First-principles data

Fe2AlSi [P4/mmm] by r²SCAN → principal component of the electric field gradient at the iron site -0.16 ×10²¹ V/m², ηQ(Fe) 0.00, principal component of the electric field gradient at the aluminum site 0.78 ×10²¹ V/m², ηQ(Al) 0.00, magnitude of e²qQ/h at the Al site 2.78 MHz, highest Al NQR frequency 0.834 MHz
orthorhombic Sr2PtO4 [Pbam] by r²SCAN → principal component of the electric field gradient at the strontium site -11.1 ×10²¹ V/m², ηQ(Sr) 0.63, magnitude of e²qQ/h at the Sr site 82.0 MHz, highest Sr NQR frequency 13.2 MHz
rhombohedral La2Fe3Ni [R-3m] by r²SCAN → principal component of the electric field gradient at the lanthanum site -9.27 ×10²¹ V/m², ηQ(La) 0.00, magnitude of e²qQ/h at the La site 46.2 MHz, highest La NQR frequency 9.90 MHz, principal component of the electric field gradient at the nickel site -1.81 ×10²¹ V/m², ηQ(Ni) 0.00
trigonal Ba6RhPtAu [P-31c] by r²SCAN → principal component of the electric field gradient at the barium site -6.34 ×10²¹ V/m², ηQ(Ba) 0.78, magnitude of e²qQ/h at the Ba site 36.2 MHz, highest Ba NQR frequency 19.8 MHz, principal component of the electric field gradient at the rhodium site -0.55 ×10²¹ V/m², ηQ(Rh) 0.00
monoclinic Cu3SnSeS3 [Cm] by r²SCAN → principal component of the electric field gradient at the tin site -1.00 ×10²¹ V/m², ηQ(Sn) 0.41, principal component of the electric field gradient at the selenium site 25.4 ×10²¹ V/m², ηQ(Se) 0.01
cubic Ta6PtGa [Pm-3] by r²SCAN → principal component of the electric field gradient at the tantalum site -11.4 ×10²¹ V/m², ηQ(Ta) 0.10, magnitude of e²qQ/h at the Ta site 872 MHz, highest Ta NQR frequency 187 MHz, principal component of the electric field gradient at the platinum site 0.00 ×10²¹ V/m², principal component of the electric field gradient at the gallium site 0.00 ×10²¹ V/m²
orthorhombic FrLiSO4 [Pnma] by r²SCAN → principal component of the electric field gradient at the francium site 9.07 ×10²¹ V/m², ηQ(Fr) 0.24, principal component of the electric field gradient at the lithium site -0.039 ×10²¹ V/m², ηQ(Li) 0.94, magnitude of e²qQ/h at the Li site 0.038 MHz, highest Li NQR frequency 0.022 MHz
tetragonal TaRh5Al4 [P4/mmm] by r²SCAN → principal component of the electric field gradient at the tantalum site -1.76 ×10²¹ V/m², ηQ(Ta) 0.00, magnitude of e²qQ/h at the Ta site 135 MHz, highest Ta NQR frequency 28.9 MHz